First-principles data

Within DFT-r2SCAN, CaB2C6 (Amm2) is found to have a volume of 11.4 Å³/atom.

Within r2SCAN+rVV10, for the best-conducting or the mean polarisation, SrAuO2 (P4/mmm) is found to have a photon energy at which transitions between bands give an ε2 of 1 for the best-conducting or the mean polarisation of 2.39 eV and an energy of the lowest plasmon for the best-conducting or the mean polarisation of 2.28 eV.